Calculated properties

La2CuSi (P4/mmm) / DFT (LDA) / electronic density of states near the Fermi level (within about 0.2 eV): 0.767 states/eV per atom
TaW (Imma), (010) surface, 6.8 Å film / DFT (PBE) / electronic density of states near the Fermi level (within about 0.2 eV): 0.970 states/eV per atom
Mo$_{2}$W (Fmmm), (001) slab, 6.7 Å slab / LDA (VWN) / electronic density of states near the Fermi level (within about 0.2 eV): 1.001 states/eV per atom
Nb$_{2}$HfCN$_{2}$ (Immm), (001) slab, 14.1 Å slab / DFT (PBEsol) / electronic density of states near the Fermi level (within about 0.2 eV): 0.377 states/eV per atom
Nb$_{2}$Ta$_{2}$CN$_{3}$ (C2/m), (010) slab, 6.0 Å slab / DFT (PBEsol) / electronic density of states near the Fermi level (within about 0.2 eV): 0.609 states/eV per atom
Nb2SC (Imm2), (010) surface, 4.8 Å film / BLYP / electronic density of states near the Fermi level (within about 0.2 eV): 0.729 states/eV per atom
GeP$_{3}$ (germanium triphosphide) (R$\bar{3}$m), (10$\bar{1}$1) slab, 10.3 Å slab / DFT (PBEsol) / electronic density of states near the Fermi level (within about 0.2 eV): 0.270 states/eV per atom
CuS (Cmcm), (001) surface, 5.3 Å film / DFT (PBE) / electronic density of states near the Fermi level (within about 0.2 eV): 0.971 states/eV per atom
LiFeAs (lithium iron arsenide) (P4/nmm), (100) slab, 5.7 Å slab / DFT (PBEsol) / electronic density of states near the Fermi level (within about 0.2 eV): 0.722 states/eV per atom / near-E$_{F}$ spin polarization: -24.84 % / maximum spin magnetic moment on a single atom: 1.814 μB
Al$_{3}$Zn$_{2}$ (Immm), (001) slab, 14.1 Å slab / DFT (PBEsol) / electronic density of states near the Fermi level (within about 0.2 eV): 0.345 states/eV per atom
Ni$_{2}$Al$_{3}$, (0001) film, t ≈ 10 Å, outermost Al atoms replaced with Ti / DFT (PBEsol) / electronic density of states near the Fermi level (within about 0.2 eV): 0.591 states/eV per atom
CuO (cupric oxide) (P4$_{2}$/mmc), (101) slab, 5.0 Å slab / DFT (LDA) / electronic density of states near the Fermi level (within about 0.2 eV): 0.635 states/eV per atom